Pt(CH2CCH2)* → Pt* + CH2CCH2* on the Pt(111) surface; rev-vdW-DF2 (remark: the saddle has no imaginary mode on a rigid slab); breaking Pt-C bond distance at the TS 2.77 angstrom; net adsorbate charge at the transition state from Bader analysis -0.04 e; ZPE difference between transition state and initial state -0.01 eV
a-InGaZnO (In:Ga:Zn = 2:3:1), O atom (bonded to 1 In and 2 Ga; 2.47 Å from the defect) at an O vacancy holding one H (charge -1; as H on metal; the missing O was bonded to 2 In and 1 Ga; nearest metals In at 1.6 Å, Ga at 2.4 Å, In at 2.4 Å, Ga at 2.8 Å and Zn at 3.1 Å); DFT-r2SCAN (remark: such values missed their lab check; a learned potential made the glass; metals trap two of the electrons, and in HSE06 such forms are almost never as stable as charge +1); ¹⁷O C_Q 5.79 MHz; EFG tensor asymmetry 0.52
breaking of the Ge-H bond of GeH3-H by OH⁻ ions accompanied by N(CH3)4⁺ in aqueous solution, with 3 extra water molecules treated explicitly, 1 mol L⁻¹ preassembled etchant, via an associative pathway; r2SCAN-D4/SMD//B3LYP-D4 (remark: this method missed its lab check; the change with temperature is unreliable; rough, as its top isn't a saddle; ωB97M-V's barriers for Ge and SiGe are far above those from measured etch rates); log10 of the Eyring rate constant per bond (s⁻¹) at 80 °C and 1 M preassociated etchant -5.2
monoclinic HfO2 [P21/c], Sn on Hf's site next to interstitial O, charge -1, spin 1/2, about C1 symmetry, nucleus: Hf with 7 O at 2.04 to 2.25 Å, 3.19 Å from the atom with the most spin; DFT-HSE06 (remark: this charge is never the stable one); spin density integrated over the atom's Voronoi cell -0.006 electrons; N_d↑ − N_d↓ in the atom's PAW sphere -0.006 electrons
α-cristobalite SiO2(101) surface with 4.9 single silanol groups per nm², band of the symmetric Al-C stretch of CH3 bonded to Al (the lower in wavenumber of 2 such; one mode per cell) at the reacting site after the step O-SiMe3* + Al2Me6 → O-Al2Me5* + SiMe4 (earlier: SiMe3(NMe2) binds at O-H and loses NMe2 as HNMe2), cell area 1.6 nm²; DFT-PBEsol (remark: such values missed their lab check in r2SCAN+rVV10; the product may have lower forms; less sure, as it couples to atoms that were held); ω_harm 534 cm⁻¹
Mo replacing Ti at the (113) twin boundary in C54-phase TiSi2, substituting on the most compressed Ti site, one solute atom per 0.72 nm², with a the shortest axis and c the longest; DFT-r2SCAN (remark: not checked against measurements); solute segregation energy, referenced to a substitutional site in bulk TiSi2 (negative values favour segregation) 0.27 eV
bimolecular gas-phase abstraction step GeH3 + NiCl2 → GeH3Cl + NiCl; PW6B95-D3(BJ)//ωB97X-D3(BJ) (remark: the same calculation in ωB97M-V missed its lab check on transition metals' reaction enthalpies); enthalpy change from reactants to products at 298 K -57.7 kJ/mol
beta-Si3N4, osmium-on-silicon substitution, charge -1, spin 1/2, about Cs symmetry, nucleus: N with 2 Si at 1.67 Å and 1 Os at 1.89 Å, 1.89 Å from the atom with the most spin; r2SCAN on HSE06 geometries; quadrupolar coupling constant C_Q for nitrogen-14 0.54 MHz; spin density integrated over the atom's Voronoi cell 0.049 electrons
reaction of Sn(OH)3-OIn(OH)2(H2O) with HF in water breaking the Sn-O bond (cluster model of an In, Ga, Zn or Sn oxide such as IGZO or ITO), extra explicit waters: 3, etchant: 1 M, path: new group binds to the metal first; ωB97M-V/SMD//B3LYP-D4 (remark: this method missed its lab check; the metal has fewer neighbors than in many solids, so may react far more easily than its film; the metal may hold too few waters; ωB97M-V's barriers on metals are below measured ones; forms with a further bridge, which can be much lower, were left out); ΔG‡(25 °C, largest rise from reactants or any earlier minimum) 53.6 kJ/mol; log10 of the per-bond transition state theory rate in s⁻¹ at 25 °C in 1 M etchant 3.4
Si, defect pair of a substitutional zinc impurity and a nickel interstitial, charge 0, spin 1, about C3v symmetry, nucleus: Si with 4 Si at 2.36 to 2.37 Å, 2.97 Å from the atom with the most spin, mean of 3 alike; DD-PBE0 on HSE06 geometries (remark: the ground state is unsure; the isotropic part lacks core polarization); isotropic hyperfine constant a(²⁹Si) -8.30 MHz; anisotropic part b of the silicon-29 hyperfine interaction (where A∥ = a + 2b) -0.64 MHz
CH3OH* → CH3O* + H* on Hf/N-terminated HfN(100); harmonic transition-state theory on RPBE//rev-vdW-DF2; log10 of the rate constant of the forward reaction in s⁻¹ at 200 °C 10.0; log10 of the rate constant of the forward reaction in s⁻¹ at 300 °C 10.5; log10 of the rate constant of the forward reaction in s⁻¹ at 400 °C 10.8; lg(k_rev/s⁻¹) at 300 °C, site-normalised, unit coverages -5.6; common logarithm of the reaction probability per molecule striking the surface from the gas at 300 °C -3.4
4H-SiC, molybdenum-on-silicon substitution, 4H, Si(k) site, charge state +1, 1 unpaired electron, free-carrier scattering neglected, directionally averaged; HSE06 (partly with r2SCAN force constants) + T-matrix and Boltzmann transport (remark: the same calculation in r2SCAN missed its lab check on dopants that give free carriers; the defect's scattering is probably a little low; leaves out scattering by the defect's spin or reorientation; rough, as its electronic state depends on the k-points; the force constants are rough); defect density required to reduce the lattice thermal conductivity by 10% at 300 K 1.2e+18 per cm³; defect density required to reduce the lattice thermal conductivity by 50% at 300 K 3.5e+19 per cm³
clean (0001) surface of hexagonal La2O3, C atom (bonded to H and 2 C, and to La of the surface) of intact adsorbed hexafluoroacetylacetone (enol), surface concentration Γ = 0.83 nm⁻²; r2SCAN on r2SCAN+rVV10 geometries (remark: a little less sure, as it converged slowly); Bader charge of C with the core hole (hole charge included) -1.23 e; Bader electrons gained by the adsorbate upon core-hole creation (overestimates the charge transfer) 0.22
a-InGaO (In:Ga = 2:1), O atom (bonded to 2 In and 1 Ga; to 3 In and 1 Ga without the defect; 2.30 Å from the defect) at an O vacancy (charge 0; the missing O was bonded to 4 In; nearest metals In at 1.8 Å, In at 2.1 Å, In at 2.3 Å, In at 2.7 Å and Ga at 3.7 Å); DFT-r2SCAN (remark: not checked against measurements; a learned potential made the glass; with the core hole its sign may differ); initial-state O 1s core-level binding energy shift relative to the O average in the defect-free film 0.26 eV; initial-state O 1s core-level shift (CLS) from the same atom's binding energy in the pristine structure 0.01 eV
gaseous MoCl3Br2, name: dibromotrichloromolybdenum; G0W0@ωB97X-D3(BJ)//ωB97X-D3(BJ) (remark: not checked against measurements); vertical ionization energy from occupied level 19 (counted from the HOMO, degenerate levels as one) 25.1 eV; vertical ionization energy from occupied level 20 (counted from the HOMO, degenerate levels as one) 26.1 eV
α-Al2O3, defect pair of an yttrium-on-aluminum substitution and the oxygen self-interstitial, charge +2, spin 1, about C1 symmetry, nucleus: O with 1 O at 1.38 Å and 3 Al at 1.88 to 2.04 Å, 5.26 Å from the atom with the most spin; DFT-HSE06; ¹⁷O A_iso -2.52 MHz; anisotropic part b of the ¹⁷O hyperfine interaction (A∥ = a_iso + 2b) -5.50 MHz; oxygen-17 quadrupole coupling constant (QCC) -16.4 MHz; asymmetry parameter of the electric-field-gradient (EFG) tensor 0.07; spin density integrated over the atom's Voronoi cell 0.046 electrons; s-projected spin magnetization within the atom's PAW sphere 0.001 electrons
RhCl(PF3)2(a) → Rh(PF3)2(a) + Cl(a) on the Rh(211) surface with a preadsorbed boron density of 11.2 atoms/nm², surface cell area 1.78 nm²; optB88-vdW//rev-vdW-DF2 (remark: the same calculation in rev-vdW-DF2 missed its lab check on clean surfaces' barriers; the surface itself rearranges; only an estimate, as no saddle converged; the clean surface's value is doubtful); difference in gas-referenced transition-state energy between the covered and clean surfaces (covered − clean) 0.37 eV
monoclinic HfO2(010) between TiN(001) electrodes with 7.5 more O per nm², O atom (bonded to 3 Hf at 2.03 to 2.08 Å; 0.2 Å from the defect's centre; 4.2 Å into the monoclinic HfO2(010) from the electrode's outer plane) at an O vacancy (4.1 Å into the monoclinic HfO2(010) from the electrode's outer plane) in a stack; LAK ΔSCF on r2SCAN geometries (remark: atoms' shifts narrowly missed their lab check; one small model of the interface; includes a wider rearrangement of the stack; atoms move off their sites; the defect has rebonded away from its first site; a lower structure may be missing; the oxide's binding energies are probably too high); O 1s BE (vs. E_F, calibrated to one measured line) 530.65 eV
monoclinic ZrO2 [P2_1/c, #14], nitrogen interstitial, μ_tot(q = +4) = 1 μB, μ_tot(q = +3) = 0 μB, q = +3 in a metastable atomic configuration; DD-r2SCAN (remark: one charge is never the lowest (negative U); such values missed their lab check); PL band width W(0 K) for electron capture by the +4 state 0.76 eV
a-InZnO (In:Zn = 2:1), Zn atom (bonded to 4 O; 3.79 Å from the defect) at interstitial H (charge -1; as H on metal; nearest metals In at 1.8 Å, In at 2.1 Å, In at 2.4 Å, Zn at 3.0 Å and Zn at 3.1 Å); LAK on r2SCAN geometries (remark: such values missed their lab check; a learned potential made the glass; usually not the lowest form at this charge); QCC C_Q for Zn-67 23.5 MHz
HfSiO4 [I41/amd], F on O's site next to Si on Hf's site, charge +2, spin 1/2, about C1 symmetry, nucleus: O with 1 Si at 1.57 Å and 1 Hf at 2.06 Å, 2.55 Å from the atom with the most spin; r2SCAN on HSE06 geometries; oxygen-17 quadrupole coupling constant (QCC) -2.61 MHz; spin density integrated over the atom's Voronoi cell 0.127 electrons
isolated Ni adatom on Ir(110); transition-state theory on PBEsol (remark: the same calculation in r2SCAN+rVV10 missed its lab check on barriers); hop frequency per pathway in the second easiest direction at 25 °C 2e-12 s⁻¹; hop frequency per pathway in the second easiest direction at 100 °C 1.4e-07 s⁻¹; hop frequency per pathway in the second easiest direction at 250 °C 0.043 s⁻¹; hop frequency per pathway in the second easiest direction at 400 °C 48 s⁻¹
Au, tantalum–vacancy pair, at the energy minimum of the migration path; DFT-PBEsol (remark: this method missed its lab check); defect relaxation volume -6.7 Å^3
Ru(C2H5)Cp(CO)2* → Ru(CH3CH)Cp(CO)2* + H* on Ru(0001) with 5.0 co-adsorbed C2H5 per nm², surface cell area 1.59 nm²; RPBE//rev-vdW-DF2 (remark: the layer rearranges into a higher form than its reference, and a lower one may exist; the search may have missed a lower arrangement of the layer; any barrier to entering the layer is left out); E_a,app (from the gas-phase reactant) 3.38 eV